r²SCAN on HSE06 geometries gives interstitial Si in 4H-CSi (4H polytype, charge +3, spin 1/2, about C3v symmetry, nucleus: C with 4 Si at 1.82 to 1.90 Å, 4.1 Å from the atom with the most spin, mean of 3 alike) (remark: this charge is never the stable one; in a test radical the isotropic part was over 25% off the all-electron value) an A_iso(¹³C) of 26.7 MHz and a ¹³C anisotropic hyperfine parameter b (A∥ = a + 2b) of 2.39 MHz. DD-PBE0 on HSE06 geometries predicts that a defect pair of interstitial C and interstitial C in diamond (C) (charge -1, spin 1/2, about C1 symmetry, nucleus: C with 4 C at 1.55 to 1.56 Å, 4.39 Å from the atom with the most spin) has an A_iso(¹³C) of 29.4 MHz, a ¹³C anisotropic hyperfine parameter b (A∥ = a + 2b) of 1.66 MHz and a Voronoi spin population of the atom of 0.016 electrons. DD-PBE0 on HSE06 geometries predicts that a defect pair of a substitutional N impurity and a substitutional C impurity in diamond cubic Si (charge 0, spin 1/2, about C3v symmetry, nucleus: C with 3 Si at 1.90 Å, part of the defect and with the most spin) (remark: sensitive to the k-mesh; rough, as it's sensitive to the k-mesh) has an A_iso(¹³C) of 42.6 MHz and a ¹³C anisotropic hyperfine parameter b (A∥ = a + 2b) of 35.5 MHz.